Within HSE06@PBE, a 2D form of ordered WS<sub>1.5</sub>Se<sub>0.5</sub> (+3% uniaxial strain along a shortest lattice vector) (remark: doubtful) is found to have an E<sub>vac</sub> − E<sub>VBM</sub> of 5.6 eV. A 2D form of CrSnTe<sub>3</sub> was studied in HSE06, where its E<sub>vac</sub> − E<sub>VBM</sub> equals 5.1 eV. A 2D form of SnTiHf<sub>2</sub>S<sub>8</sub> was studied in WC, where its E<sub>vac</sub> − E<sub>VBM</sub> equals 6.3 eV. A 2D form of MoSTe was studied in HSE06@PBE (remark: doubtful), where its E<sub>vac</sub> − E<sub>VBM</sub> equals 4.6 eV.